compound & space group & case & theory & remark & result \\
\hline
SnSSe & - & two-dimensional crystal, ε_biax = +6% in plane & PBE+SOC & doubtful & CBM depth below vacuum 5.34 eV \\
TiWTa2 & C2/m & ordering with C2/m symmetry, 67% of pairs unlike & PW91 & - & DOS near E_F (about ±0.4 eV) 1.257 states/eV per atom \\
cubic lead(II) titanate & - & - & HSE06 & - & calculated direct band gap 2.711 eV \\
HfTaSe4 & - & sheet, -1% biaxial strain in its plane & LDA & - & DOS near E_F (about ±0.2 eV) 0.361 states/eV per atom \\